Computed values

Within MACE-MPA-0 (machine-learned potential), Nb2CrSi6 (C222) (remark: without LO-TO splitting) is found to have a maximum zone-center phonon frequency (no LO-TO splitting) of 423 cm^-1.
Sn3SiC (Ima2) was studied in LDA (remark: doubtful: it includes the strain energy of another functional's geometry), where its formation energy equals 0.39 eV/atom.
Within MACE-MPA-0 (machine-learned potential), Cu2FeGeSe4 (Pmn21) (remark: not the ground state) is found to have a Voigt–Reuss–Hill shear modulus of 20.58 GPa, a polycrystalline Young's modulus (Hill) of 55.17 GPa, a ν_H of 0.340, a longitudinal wave speed c_L in a polycrystal of 3.995 km s⁻¹, a transverse acoustic velocity v_T in polycrystalline form of 1.966 km s⁻¹ and a θ_D from the mean sound velocity of 233.6 K.
Within r2SCAN, PbPdHf (F-43m) is found to have an electron effective mass of 0.51 m_0.
Mo2Ta5 (C2/m) was studied in r2SCAN, where its density of states within about 0.2 eV of the Fermi energy equals 0.846 states/eV per atom, its Voigt–Reuss–Hill shear modulus equals 80.37 GPa, its polycrystalline Young's modulus (Hill) equals 214.9 GPa, its ν_H equals 0.337, its longitudinal wave speed c_L in a polycrystal equals 4.657 km s⁻¹ and its transverse acoustic velocity v_T in polycrystalline form equals 2.310 km s⁻¹.
Ga2ZnV (I-4m2) was studied in LDA, where its formation energy equals -0.17 eV/atom.
Within HSE06+D3(BJ), Sr3As2O4Te2 (R-3m) (remark: doubtful: it includes the strain energy of another functional's geometry) is found to have a formation energy of -1.60 eV/atom.
Within TASK, LiRu2Mn (R-3m) is found to have a magnetic moment of 0.00 Bohr magnetons per atom.